Computed values

Crystal  System  Theory  Remark  Result
amorphous ternary oxide containing gallium and zinc in a mole ratio of 5 to 1  Ga atom (bonded to 5 O; 3.59 Å from the defect) at an O vacancy (charge 0; the missing O was bonded to 3 Ga; nearest metals Ga at 1.6 Å, Ga at 1.7 Å, Ga at 2.1 Å, Zn at 2.8 Å and Ga at 3.0 Å)  HSE06 on r2SCAN geometries  such values missed their lab check; a learned potential made the glass  NQCC C_Q for Ga-71 22.6 MHz
amorphous ternary oxide containing gallium and zinc in a mole ratio of 1 to 1  O atom (of a hydroxyl; neighbours Zn at 1.92 Å (which has 3 O), Zn at 1.96 Å (4 O), Zn at 2.38 Å (6 O); H at 0.977 Å; 0.98 Å from the defect) at interstitial H (charge -1; as a hydroxyl; nearest metals Zn at 2.4 Å, Zn at 2.5 Å, Ga at 2.6 Å, Ga at 2.7 Å and Zn at 2.7 Å)  r2SCAN ΔSCF  a learned potential made the glass; metals trap two of the electrons; includes a lasting rearrangement of the glass; without the cell's charged background, about 0.2 eV higher per unit of positive charge  O 1s core-level binding energy shift relative to the O average in the defect-free film 0.14 eV
diffusion of the N self-interstitial along the Σ5 (210)[001] symmetric tilt grain boundary in rock-salt TiN  -  RPBE  not checked against measurements  ΔE_seg (reference: same defect in bulk TiN, negative = segregation favored) -3.63 eV
first transition state in the aqueous oxidation of the Si-Si bond of SiH3-SiH3 (a cluster model of silicon) by HO2⁻  1 further explicit water, etchant at 1 mol/L, multistep oxidation; at this point: Si-O forms  ωB97M-V/SMD//B3LYP-D4  -  WBI of the Si–Si bond to the leaving group 1; IAO net charge q(Si) of the central atom 0.39 e; q_IAO(leaving Si) 0.43 e
free-standing 4-cation-layer (10-10) slab of hexagonal P-3m1 La2O3  orientation referred to a 3.9 Å × 3.9 Å × 6.1 Å cell, 2×1 periodic cell, after adsorption of 2 HF per 48 Å² on each face  one-shot HSE06 on r2SCAN+rVV10 orbitals and geometries  not checked against measurements; the bare film is only metastable; sensitive to the arrangement of H  ionisation energy change ΔIE from the bare film (bulk band-edge reference, two-face average) 0.44 eV
an O vacancy near the interface of amorphous HfO2 on monolayer MoS2  1.6 Å into the amorphous HfO2 from interface 2, at a site bonded to 3 Hf, Fermi level at the VBM of monolayer MoS2, against O2 molecules  HISS  one site in one model; the defect moves or rebonds away from this site; not converged with the cell's size; a lower structure may be missing; not checked against measurements  defect formation energy in charge state +2 -1.61 eV
hydrogen-passivated Si(100)-2×1 surface with one hydrogen atom on each dimer atom  etch step (*Si)2(*SiH)SiH + H2O2(g) → (*Si)(*SiH)SiH(OH) + *Si(OH) (H2O2 breaking the Si-Si back bond; biaxially strained by -2%), computational cell spanning 1.14 nm² in the surface plane  r2SCAN+rVV10  -  change in perpendicular dipole moment per cell from the starting surface to the end of the step (positive towards the vacuum, any evolved gas removed) 0.12 e Å
uncovered (0001) face of ruthenium  band of the C-H stretch of CH3 bonded to C (the higher in wavenumber of 2 such; one mode per cell) at the reacting site after the step AlMe2(OiPr) → AlMe(OiPr)* + Me*, cell covering 1.0 square nanometres  r2SCAN+rVV10  not checked against measurements; the product may have lower forms  per-cell infrared absorption intensity for light polarized normal to the surface 15 km/mol